Calculated properties

Within DFT-r2SCAN, Co$_{2}$ZnGa [P4/mmm] is found to have an ε$_{1}$ at 633 nm of 0.63 and an imaginary part of the dielectric function at 633 nm of 21.
Within DFT-r2SCAN, Zr3Ni4Ge4 [Immm] is found to have a Zr 4d partial density of states at the Fermi level per eV per Zr atom of 0.30, a Ni 3d partial density of states at the Fermi level per eV per Ni atom of 0.37, a Ge 4s partial density of states at the Fermi level per eV per Ge atom of 0.013 and a Ge 4p partial density of states at the Fermi level per eV per Ge atom of 0.14.
Within DFT-r2SCAN, ThAu [Cmcm] is found to have a J$_{s}$ of 0.10 T and a spin polarisation at the Fermi level of -12 %.
Within DFT-r2SCAN, LaCH [C2/m] is found to have a volume-normalized absorption cross section of a small nanosphere in water (400–700 nm) of 34 μm²/μm³ and a volume-normalized absorption cross section of a small nanosphere in water (700–1350 nm) of 11 μm²/μm³.
C16H19IO3S [P-1] was studied in DFT-r2SCAN, where its r²SCAN bandgap excluding SOC equals 3.29 eV.
HfBeB [P$\bar{6}$m2] was studied in DFT-r2SCAN, where its Im ε$_{inter}$ at ħω = 3 eV equals 3.7 and its Im ε$_{inter}$ at ħω = 5 eV equals 9.5.
Sr$_{2}$CrPt$_{4}$Ga$_{3}$ [P$\bar{4}$m2] was studied in DFT-r2SCAN, where its DOS at E$_{F}$ equals 0.48 per eV per atom.
Na$_{2}$LiAs [P6$_{3}$/mmc] was studied in DFT-r2SCAN, where its cell volume per atom equals 21.5 Å^3/atom.